Formula & Symmetry & Functional & Result \\
\hline
AgNaS & No. 67 & MACE-MPA-0 (machine-learned potential) & B_0 29 GPa \\
In4Ba3O9 & No. 148 & r²SCAN & formation energy -2.24 eV per atom \\